Simulation summary

Measurements on CdS (P63mc) find an electron affinity of 4.5 eV.
Q: What does WC give for a (110)-oriented zinc-blende cadmium sulfide surface (film 18.6 angstroms in thickness)?
A: The electron affinity is 4.7 eV.

Task: estimate the DFT (PBE) result for a (110)-oriented β-silicon carbide surface (hydrogen-terminated film, 10.8 Å thick).
Answer: electron affinity 3.3 eV

Q: What does PBE0@PBE give for a (110)-oriented orthorhombic LiSi2N3 surface (Cmc21) (film 9.2 angstroms in thickness)?
A: The electron affinity is 1.0 eV.

Q: What does DFT (r2SCAN) give for a (11-20)-oriented trigonal GaAlAsSb surface (P3m1) (film 4.2 angstroms in thickness)?
A: The electron affinity is 3.8 eV.

Q: What does DFT (PBEsol) give for a (11-20)-oriented rhombohedral Cd3Zn2S3Se2 surface (R3m) (film 4.1 angstroms in thickness)?
A: The electron affinity is 3.7 eV.

Q: What does DFT (PBE) give for a (101)-oriented tetragonal Zn2GeS4 surface (I-42m) (film 14.0 angstroms in thickness)?
A: The electron affinity is 3.6 eV.

As measured, Li3Sb (hexagonal, P63/mmc) has an electron affinity of 2.9 eV (n-type).
Task: estimate the TPSS result for a (110)-oriented cubic lithium antimonide surface (film 13.9 angstroms in thickness).
Answer: electron affinity 2.7 eV

Q: What does DFT (PBE) give for a (110)-oriented tetragonal CdSiBi2 surface (I-42d) (film 4.6 angstroms in thickness)?
A: The electron affinity is 3.9 eV.

Task: estimate the DFT (PBEsol) result for a (0001)-oriented rhombohedral InGaO3 surface (R-3) (film 19.1 angstroms in thickness).
Answer: electron affinity 4.8 eV

Task: estimate the DFT-LDA result for a (11-20)-oriented rhombohedral Zn2AsBr surface (R3m) (film 10.1 angstroms in thickness).
Answer: electron affinity 4.5 eV

Task: estimate the DFT (r2SCAN) result for the (100) surface of Te2Se (C2) (10.8 Å film).
Answer: electron affinity 4.1 eV

Task: estimate the r2SCAN+rVV10 result for an atomically thin sheet of monoclinic Sn2SSe2Te (Pm) (1 layer thick) (remark: doubtful).
Answer: electron affinity 5.5 eV

Task: estimate the HSE06@PBE result for a (10-10)-oriented wurtzite aluminum phosphide surface (film 16.7 angstroms in thickness).
Answer: electron affinity 3.6 eV

Task: estimate the vdW-DF-C09 result for a (010)-oriented orthorhombic lanthanum tantalate surface (film 15.0 angstroms in thickness).
Answer: electron affinity 2.9 eV

Q: What does PBE+D3(BJ) give for an atomically thin sheet of hexagonal ZrSSe (P63mc) (4 monolayers) (remark: doubtful)?
A: The electron affinity is 5.7 eV.

Task: estimate the r2SCAN+D3(BJ)-ATM result for a sheet of β-GaS (P63/mmc) (1 layer).
Answer: electron affinity 3.7 eV

Q: What does DFT (r2SCAN) give for the (110) surface of zircon-type YAsO4 (I41/amd) (7.5 Å film)?
A: The electron affinity is 3.7 eV.

Q: What does DFT (r2SCAN) give for the (010) surface of Ga3AlP2As2 (Cm) (9.8 Å film)?
A: The electron affinity is 4.4 eV.

Q: What does HSE06@PBE give for an atomically thin sheet of monoclinic Si3C5 (Cm) (2 monolayers) (remark: doubtful)?
A: The electron affinity is 3.9 eV.

Q: What does r2SCAN+rVV10 give for an atomically thin sheet of rhombohedral antimony telluride (Sb2Te3) (R-3m) (2 monolayers)?
A: The electron affinity is 4.2 eV.

Task: estimate the DFT (r2SCAN) result for the (010) surface of ScInN2 (Pmmn) (4.6 Å film).
Answer: electron affinity 2.6 eV

Measurements on the (110) surface of InSb (F-43m) find an electron affinity of 4.59 eV (single crystal, (110) face, photoelectric threshold minus gap).
Q: What does DFT (r2SCAN) give for the (110) surface of indium antimonide (InSb) (film 9.3 angstroms in thickness)?
A: The electron affinity is 3.8 eV.

Task: estimate the DFT (PBEsol) result for a (11-20)-oriented trigonal MgCd2PAs surface (P3m1) (film 4.2 angstroms in thickness).
Answer: electron affinity 4.0 eV

Task: estimate the DFT-LDA result for a (010)-oriented orthorhombic Pb5S4Se surface (Immm) (film 5.9 angstroms in thickness).
Answer: electron affinity 3.2 eV